Crystal, Space group, Method, Largest spin moment within a sphere [μB]
trigonal rubidium osmium fluoride (Rb2OsF6), "P-3m1, no. 164", r²SCAN, 0.99